DFT results

Crystal; Case; Functional; Remark; DW migration barrier, defect-free, same wall area [eV]
Fe_Ti–V_O at the 180° (100) DW in t-BaTiO₃; epitaxially strained to SrTiO₃ along a and b, q = +1, defect sites (0.5, 0.5, 0.5) and (0, 0.5, 0.5) in the nonpolar reference cell, 1 complex per 65 Å² of DW, DW constrained to migrate as a flat plane; HSE06 on r2SCAN+rVV10 geometries; "not checked against measurements; may not be converged with the cell's length"; 0.435